First-principles data

CHF3 adsorbed on amorphous SiO2 with 4.1 Si-CH3 per nm², coverage 0.69 per nm², intact / r²SCAN+rVV10 (remark: not checked against measurements; one small patch, and a learned potential made the glass) / binding energy to the surface (negative if bound): -0.41 eV